## InMg2Li (P4/mmm)
r2SCAN results
hyperbolic bandwidth: 0.00 eV
chroma C*: 1
L*: 90
color coordinate a*: 0.00
CIE 1976 colour parameter b*: 1
minimum plasma energy over polarizations: 6.73 eV

## BiLuTe (P4/nmm)
r2SCAN results
hyperbolic bandwidth: 1.35 eV
chroma C*: 12
L*: 64
color coordinate a*: 9
CIE 1976 colour parameter b*: -8
minimum plasma energy over polarizations: 1.33 eV

## RuCoBaP2 (I-4m2)
r2SCAN+rVV10 results
hyperbolic bandwidth: 0.00 eV
chroma C*: 5
L*: 71
color coordinate a*: 1
CIE 1976 colour parameter b*: 5
minimum plasma energy over polarizations: 2.22 eV

## YCuAs2 (P4/nmm)
r2SCAN results
hyperbolic bandwidth: 0.99 eV
chroma C*: 7
L*: 71
color coordinate a*: 6
CIE 1976 colour parameter b*: 3
minimum plasma energy over polarizations: 1.19 eV

## ThAsTe (P4/nmm)
r2SCAN+rVV10 results
hyperbolic bandwidth: 1.04 eV
chroma C*: 8
L*: 64
color coordinate a*: 0.00
CIE 1976 colour parameter b*: -8
minimum plasma energy over polarizations: 0.82 eV

## Zr2BCl2 (P-3m1)
r2SCAN+D4 results
hyperbolic bandwidth: 0.89 eV
chroma C*: 19
L*: 59
color coordinate a*: 12
CIE 1976 colour parameter b*: 15
minimum plasma energy over polarizations: 0.42 eV

## Mo6LuSe8 (R-3)
r2SCAN results
hyperbolic bandwidth: 0.00 eV
chroma C*: 4
L*: 73
color coordinate a*: 2
CIE 1976 colour parameter b*: 3
minimum plasma energy over polarizations: 0.84 eV

## Co2LiP2 (I4/mmm)
r2SCAN results
hyperbolic bandwidth: 0.00 eV
chroma C*: 23
L*: 77
color coordinate a*: 3
CIE 1976 colour parameter b*: 23
minimum plasma energy over polarizations: 3.79 eV

## SnCu2Te3 (Imm2)
r2SCAN+rVV10 results
hyperbolic bandwidth: 0.00 eV
chroma C*: 6
L*: 65
color coordinate a*: -3
CIE 1976 colour parameter b*: -5
flat-surface absorptance averaged over the solar spectrum: 63 %

## InLu2C (P63/mmc)
r2SCAN results
hyperbolic bandwidth: 0.38 eV
chroma C*: 11
L*: 76
color coordinate a*: 0.00
CIE 1976 colour parameter b*: 11
minimum plasma energy over polarizations: 0.60 eV

## BaSb3 (Pm-3m)
r2SCAN+rVV10 results
hyperbolic bandwidth: 0.00 eV
chroma C*: 9
L*: 89
color coordinate a*: 1
CIE 1976 colour parameter b*: 9
minimum plasma energy over polarizations: 6.57 eV

## BiSn4TlBa2 (R-3m)
r2SCAN+rVV10 results
hyperbolic bandwidth: 0.00 eV
chroma C*: 1
L*: 83
color coordinate a*: -1
CIE 1976 colour parameter b*: 1
minimum plasma energy over polarizations: 2.79 eV

## AlY2 (Pnma)
r2SCAN results
hyperbolic bandwidth: 0.00 eV
chroma C*: 5
L*: 78
color coordinate a*: -1
CIE 1976 colour parameter b*: 5
minimum plasma energy over polarizations: 2.07 eV

## IrO2 (P42/mnm)
r2SCAN results
hyperbolic bandwidth: 0.00 eV
chroma C*: 16
L*: 45
color coordinate a*: 15
CIE 1976 colour parameter b*: -5
minimum plasma energy over polarizations: 3.17 eV

## ThTe4 (P4/nmm)
r2SCAN results
hyperbolic bandwidth: 1.66 eV
chroma C*: 7
L*: 75
color coordinate a*: 2
CIE 1976 colour parameter b*: 6
minimum plasma energy over polarizations: 0.21 eV

## Chevrel phase Mo6NaS8
r2SCAN results
hyperbolic bandwidth: 0.00 eV
chroma C*: 5
L*: 68
color coordinate a*: 4
CIE 1976 colour parameter b*: -3
minimum plasma energy over polarizations: 1.69 eV

## Mg3NiPt2Sn3 (P3m1)
r2SCAN results
hyperbolic bandwidth: 0.00 eV
chroma C*: 23
L*: 83
color coordinate a*: 0.00
CIE 1976 colour parameter b*: 23
minimum plasma energy over polarizations: 6.30 eV

## TiP-type ZrAs (P63/mmc)
r2SCAN+rVV10 results
hyperbolic bandwidth: 0.00 eV
chroma C*: 10
L*: 74
color coordinate a*: 4
CIE 1976 colour parameter b*: 9
minimum plasma energy over polarizations: 2.35 eV

## chalcopyrite CuTlS2
r2SCAN+rVV10 results
hyperbolic bandwidth: 0.00 eV
chroma C*: 11
L*: 61
color coordinate a*: 1
CIE 1976 colour parameter b*: 11
flat-surface absorptance averaged over the solar spectrum: 66 %

## CaGa (Pm-3m)
r2SCAN results
hyperbolic bandwidth: 0.00 eV
minimum plasma energy over polarizations: 6.65 eV

## Hf2Tc3Ir (P63/mmc)
r2SCAN results
hyperbolic bandwidth: 0.00 eV
chroma C*: 3
L*: 83
color coordinate a*: 0.00
CIE 1976 colour parameter b*: 3
minimum plasma energy over polarizations: 3.69 eV

## Mg2IrSn2 (I41/amd)
r2SCAN results
hyperbolic bandwidth: 0.00 eV
chroma C*: 2
L*: 72
color coordinate a*: -2
CIE 1976 colour parameter b*: -1
minimum plasma energy over polarizations: 3.01 eV

## PdSr (Cmcm)
r2SCAN results
hyperbolic bandwidth: 0.00 eV
chroma C*: 2
L*: 72
color coordinate a*: 1
CIE 1976 colour parameter b*: 1
minimum plasma energy over polarizations: 1.87 eV

## Bi3SrTe4 (Pm-3m)
r2SCAN results
hyperbolic bandwidth: 0.00 eV
minimum plasma energy over polarizations: 7.84 eV

## Al2Ru3 (I4/mmm)
r2SCAN results
hyperbolic bandwidth: 0.00 eV
chroma C*: 3
L*: 81
color coordinate a*: 3
CIE 1976 colour parameter b*: 1
minimum plasma energy over polarizations: 2.25 eV

## ZrSiTe (P4/nmm)
r2SCAN results
hyperbolic bandwidth: 0.43 eV
chroma C*: 4
L*: 68
color coordinate a*: -2
CIE 1976 colour parameter b*: -4
minimum plasma energy over polarizations: 1.12 eV

## NiAs-type TiSb
r2SCAN results
hyperbolic bandwidth: 0.00 eV
chroma C*: 2
L*: 75
color coordinate a*: -2
CIE 1976 colour parameter b*: 1
minimum plasma energy over polarizations: 2.00 eV

## Mg6Li2Si3 (Immm)
r2SCAN results
hyperbolic bandwidth: 0.00 eV
chroma C*: 10
L*: 75
color coordinate a*: -1
CIE 1976 colour parameter b*: -10
minimum plasma energy over polarizations: 4.67 eV

## HgRbCl (P4/nmm)
r2SCAN+rVV10 results
hyperbolic bandwidth: 0.20 eV
chroma C*: 14
L*: 56
color coordinate a*: -2
CIE 1976 colour parameter b*: -14
flat-surface absorptance averaged over the solar spectrum: 80 %

## BaPtGe (P213)
r2SCAN results
hyperbolic bandwidth: 0.00 eV
chroma C*: 2
L*: 72
color coordinate a*: 0.00
CIE 1976 colour parameter b*: -2
minimum plasma energy over polarizations: 2.43 eV

## ScY2Si2 (P4/mbm)
r2SCAN results
hyperbolic bandwidth: 0.00 eV
chroma C*: 2
L*: 74
color coordinate a*: 0.00
CIE 1976 colour parameter b*: -2
minimum plasma energy over polarizations: 2.13 eV

## Tl2Mg2Ba (I4/mmm)
r2SCAN results
hyperbolic bandwidth: 0.00 eV
chroma C*: 10
L*: 81
color coordinate a*: 0.00
CIE 1976 colour parameter b*: 10
minimum plasma energy over polarizations: 4.27 eV